| Formula | Symmetry | Method | Volume [Å³/atom] |
|---|---|---|---|
| Ta2NaSe4 | Imm2 | r2SCAN | 23.0 |